First-principles data

DFT-PBEsol run on ordered Al0.5Sc0.25In0.25N (P2/m, no. 10), uniaxial strain ∥ [001]: +2.4%, transverse dimensions constant (remark: doubtful) finished: hole conductivity effective mass (directional harmonic mean) = 0.724 m_0
DFT (LDA) run on La2BiAlO6 (C2/m, no. 12) finished: hole conductivity effective mass (directional harmonic mean) = 1.977 m_0
r2SCAN+rVV10 run on Ga2B2N3As (Pmm2, no. 25), 4 GPa finished: hole conductivity effective mass (directional harmonic mean) = 1.087 m_0
GLLB-SC run on WSSe, two-dimensional (2D) nanosheet finished: hole conductivity effective mass (directional harmonic mean) = 0.404 m_0
DFT (LDA) run on ordered Sc0.5Ga0.5N (P3m1, no. 156), (11-20)-plane biaxial strain: +3% (remark: doubtful) finished: hole conductivity effective mass (directional harmonic mean) = 0.922 m_0
DFT-PBEsol run on ZrGeO4 (P4/nbm, no. 125) (remark: doubtful) finished: hole conductivity effective mass (directional harmonic mean) = 2.416 m_0, Voigt–Reuss–Hill shear modulus = 67.87 GPa, VRH-averaged elastic modulus E = 185.8 GPa, ν_VRH = 0.369, vL (polycrystal) = 7.291 km s⁻¹, polycrystalline transverse sound velocity = 3.322 km s⁻¹
PBE+D3(BJ) run on Mg3Cd3S5Se (P3m1, no. 156) finished: hole conductivity effective mass (directional harmonic mean) = 0.567 m_0
DFT-PBE run on ordered AlSb0.8As0.2 (I-4, no. 82) finished: hole conductivity effective mass (directional harmonic mean) = 0.175 m_0
optB88-vdW run on Cs2PtC2 (P-3m1, no. 164) finished: hole conductivity effective mass (directional harmonic mean) = 0.390 m_0
DFT-r2SCAN run on NaBa2LaTi4O12 (P-42m, no. 111), in the unit cell of NaPb2LaTi4O12 (remark: doubtful) finished: hole conductivity effective mass (directional harmonic mean) = 2.096 m_0
DFT-PBE run on SnO2 (Cc, no. 9) (remark: doubtful) finished: hole conductivity effective mass (directional harmonic mean) = 8.890 m_0
DFT (LDA) run on Sr2BiTaO6 (I4/m, no. 87) finished: hole conductivity effective mass (directional harmonic mean) = 0.445 m_0
DFT-PBEsol run on Ba3WO6 (R-3, no. 148), (0001)-plane biaxial strain: +1.6% (remark: doubtful) finished: hole conductivity effective mass (directional harmonic mean) = 4.135 m_0
PBEsol+U run on alpha-Na2MoO4 finished: hole conductivity effective mass (directional harmonic mean) = 6.375 m_0
DFT-PBE run on ordered CuGa0.5Al0.5O2 (P-3m1, no. 164), +1% strain applied along the [11-20] axis (remark: doubtful) finished: hole conductivity effective mass (directional harmonic mean) = 2.364 m_0
LAK run on NaIO2Cl2 (Cmcm, no. 63) (remark: doubtful) finished: hole conductivity effective mass (directional harmonic mean) = 2.331 m_0
DFT-r2SCAN run on NiBi2PbO6 (R3, no. 146) (remark: doubtful) finished: hole conductivity effective mass (directional harmonic mean) = 3.917 m_0
DFT-r2SCAN run on SnSiO4 (Pc), +2% biaxial strain in the (001) plane (remark: doubtful) finished: hole conductivity effective mass (directional harmonic mean) = 4.091 m_0
rev-vdW-DF2 run on SiC (P-6m2, no. 187), (0001)-plane biaxial strain: +3.6% (remark: doubtful) finished: hole conductivity effective mass (directional harmonic mean) = 0.714 m_0 [experimental value: unstrained SiC (α, P63mc): hole mass 1 m_e (weighted average)]
DFT-PBEsol run on Ba2CaWS6 (I4/m, no. 87), under biaxial strain of +3% in the (100) plane, other dimensions fixed (remark: doubtful: the gap is so narrow that the bands may be inverted) finished: hole conductivity effective mass (directional harmonic mean) = 0.357 m_0
PBE+D3(BJ) run on ScVAs2Br2 (Pm, no. 6), +0.5% strain applied along the [010] axis (remark: doubtful) finished: hole conductivity effective mass (directional harmonic mean) = 2.351 m_0
DFT-PBEsol run on Ba2ZrSnO6 (Fm-3m, no. 225), 6 GPa (remark: doubtful) finished: hole conductivity effective mass (directional harmonic mean) = 1.148 m_0
RPBE run on ordered MgTe0.25Se0.75 (R3m, no. 160) finished: hole conductivity effective mass (directional harmonic mean) = 0.534 m_0
PBE+D4 run on SrMgO2 (Pnma, no. 62) (remark: doubtful) finished: hole conductivity effective mass (directional harmonic mean) = 1.652 m_0